Computed values

formula, symmetry, case, functional, remark, "lowest resonant phonon-scattering frequency (sharp or broad, from the scattering phase shifts) [THz]"
ZnInGaO4, "R3m, no. 160", "point defect Be_Zn, ordered model, neutral", PBEsol (partly with r²SCAN force constants) + T-matrix, "not checked against measurements; the real, disordered material conducts heat much less well", 2.9